DFT results

Compound; Symmetry; System; Method; Remark; Result
Ni5GaP; P4/mmm; -1.6% biaxial strain in the (100) plane; PET-OMat-S (machine-learned potential); -; "E_strain 5.120 meV per atom; mean biaxial stress (tension positive) -4.557 GPa"
ScHOSe; Cmc21; -; MACE-MPA-0+D3(BJ) (machine-learned potential); -; volume 16.4 Å^3/atom
C18H12CuS12; P-1; -; SOGGA; doubtful: it includes the strain energy of another functional's geometry; enthalpy of formation 0.09 eV/atom
Ni9Hf2Mg; P4/mmm; +0.8% isotropic strain within the (001) plane; BEEF-vdW; -; "DOS near EF (about ±0.4 eV) 0.812 states/eV per atom; degree of spin polarisation around EF -19.77 %; largest on-site spin moment 0.344 μ_B"
Pb2ZnPtO6; R3; R3-ordered, unlike-pair fraction 40%; Hartree-Fock; doubtful: it includes the strain energy of another functional's geometry; energy relative to the R3 ordering with 68% unlike pairs -138.0 meV per atom
Sb3Te4; R-3m; at 3 GPa; rev-vdW-DF2; -; DOS near EF (about ±0.2 eV) 0.485 states/eV per atom
Zn2BaO3; Immm; -; LDA; -; "transverse sound velocity vt of the polycrystalline aggregate 3.066 km/s; ΘD (elastic) 437.3 K"
Ga2Zn2YCa; P-3m1; -; r2SCAN; -; "lattice constant a 4.398 Å; lattice constant c 7.459 Å; theoretical density 5.306 g/cm^3; mean nearest-neighbour (NN) spacing 2.742 Å; shortest bond length from Y to its first coordination sphere 3.047 Å; largest Y–ligand distance in the first coordination shell 3.055 Å"
Ca6CTeCl6; P4/mmm; -; optB86b-vdW; -; volume 25.9 Å^3/atom
NbLu3O7; Pnma; -; MACE-MPA-0+D3(BJ) (machine-learned potential); -; volume 12.7 Å^3/atom
rock-salt ScP; Fm-3m; -; r2SCAN; -; DOS near EF (about ±0.2 eV) 0.104 states/eV per atom
AlNb2TiC3; R3m; -; OFR2; -; DOS near EF (about ±0.2 eV) 0.629 states/eV per atom
PuGe; Pnma; -; LDA; -; magnetic moment per atom 2.80 μB/atom
ZrTiCoIn; P4mm; -; PBEsol; -; enthalpy of formation -0.30 eV/atom
TaBiPb2O6; C2/m; -1% isotropic strain within the (100) plane; HSE06@PBE; -; calculated smallest direct gap 3.228 eV
HgSn2MgTe4; P2/m; -; r2SCAN; -; volume 29.9 Å^3/atom
SnCdMg2Se4; Pmm2; -; WC; -; enthalpy of formation -0.89 eV/atom
VTiCoO4; Cm; -; WC; doubtful: it includes the strain energy of another functional's geometry; enthalpy of formation -2.23 eV/atom
InAg; P6/mmm; -; MS1; -; enthalpy of formation -0.05 eV/atom
Ti2Co3Nb; P4/mmm; -; MACE-MPA-0 (machine-learned potential); without LO-TO splitting; maximum zone-center phonon frequency (no LO-TO splitting) 269 cm⁻¹
Ti2TeSe; P-6m2; -; PBEsol; -; volume 18.3 Å^3/atom
Ga2CoIr2FeHf2; P-4m2; -; r2SCAN; doubtful; magnetic moment per atom 0.07 μB/atom
Ag2AlGaS4; I-42m; -; PBEsol; -; enthalpy of formation -0.61 eV/atom
beta-germanium(IV) nitride; -; +2% isotropic strain within the (11-20) plane; r2SCAN; -; volume 12.7 Å^3/atom